1. K₂PbI₄ [Imma, orthorhombic]: BEEF-vdW harmonic mean of the directional hole effective masses 2.160 mₑ
2. C₅H₅NTe₃ [P1̄, triclinic]: r2SCAN+D3(BJ) harmonic mean of the directional hole effective masses 1.053 mₑ
3. NiGaF₅ [Immm, orthorhombic]: PBEsol+U (remark: doubtful) harmonic mean of the directional hole effective masses 5.138 mₑ
4. Co4As4Te3Se [R3], on the lattice of Ir4As4Te3Se: DFT-r2SCAN harmonic mean of the directional hole effective masses 0.352 mₑ
5. zinc-blende BeS [F-43m], -1.5% biaxial strain in the (111) plane: DFT-r2SCAN harmonic mean of the directional hole effective masses 0.466 mₑ, energy difference ΔE with respect to the unstrained lattice 5.115 meV atom⁻¹, ⟨σ∥⟩ (tension positive) -3.768 GPa
6. CuPt-ordered Ga2PAs [R3m], at 1.5 GPa: DFT-r2SCAN harmonic mean of the directional hole effective masses 0.182 mₑ
7. Rb₂InH₅ [P4/mmm, tetragonal]: DFT-PBEsol harmonic mean of the directional hole effective masses 0.689 mₑ, G_VRH 11.81 GPa, Hill-averaged Young's modulus 28.84 GPa, elastic constant C11 33.34 GPa, elastic constant C12 1.21 GPa
8. ZnPbSeTe [P3m1, trigonal]: SCAN harmonic mean of the directional hole effective masses 0.346 mₑ
9. HfAl₂F₈ [C2/m, monoclinic]: GLLB-SC (remark: doubtful) harmonic mean of the directional hole effective masses 3.041 mₑ
10. BWO (Bi₂WO₆) [C2/m, monoclinic], -4.5% uniaxial strain along [010]: DFT-PBEsol harmonic mean of the directional hole effective masses 2.446 mₑ, energy difference ΔE with respect to the unstrained lattice 26.64 meV atom⁻¹, applied uniaxial stress (σ > 0 for tension) -12.18 GPa
11. In₂Al₄As₃P₃ [P3m1, trigonal]: DFT-PBEsol harmonic mean of the directional hole effective masses 0.244 mₑ
12. ordered Mg₀.₅Cd₀.₅Te [P4̄m2, tetragonal]: DFT (LDA) harmonic mean of the directional hole effective masses 0.274 mₑ, G_VRH 13.37 GPa, Hill-averaged Young's modulus 36.29 GPa, elastic constant C11 64.12 GPa, elastic constant C12 26.62 GPa
13. Ba₃SrNb₂O₉ [P3̄m1, trigonal], +4.5% shear strain between [0001] and [11-20]: DFT-r2SCAN (remark: doubtful) harmonic mean of the directional hole effective masses 2.114 mₑ
14. Ba₂SbBr [R3̄m, rhombohedral]: DFT (LDA) (remark: doubtful) harmonic mean of the directional hole effective masses 0.561 mₑ
15. Na₂CdPbO₄ [P2/m, monoclinic]: WC (remark: doubtful) harmonic mean of the directional hole effective masses 1.715 mₑ
16. MgAgScSe₃ [Cm, monoclinic]: DFT-r2SCAN (remark: doubtful) harmonic mean of the directional hole effective masses 1.360 mₑ
17. B₆As₅Sb [Cm, monoclinic], -1% biaxial strain in the (001) plane: SCAN+rVV10 harmonic mean of the directional hole effective masses 0.233 mₑ
18. PbGe3O8 [C2/m], on the lattice of SnGe3O8: DFT-r2SCAN harmonic mean of the directional hole effective masses 1.386 mₑ
19. Ca₂TiO₄ [I4/mmm, tetragonal]: DFT-r2SCAN harmonic mean of the directional hole effective masses 1.387 mₑ
20. KNbO3 [P4mm], +2% biaxial strain in the (110) plane: DFT-PBEsol (remark: doubtful) harmonic mean of the directional hole effective masses 1.498 mₑ
21. ScTaN₂O [Fmmm, orthorhombic]: DFT-r2SCAN harmonic mean of the directional hole effective masses 0.394 mₑ
22. SiH3F2NOS [P-1], at 0.5 GPa: r2SCAN+D3(BJ) (remark: doubtful) harmonic mean of the directional hole effective masses 3.261 mₑ
23. Cd3PbS2Te2 [R3m]: r2SCAN+rVV10 harmonic mean of the directional hole effective masses 0.344 mₑ
24. ScSb3S3Te3 [Pm]: rMS-RPBEl harmonic mean of the directional hole effective masses 0.177 mₑ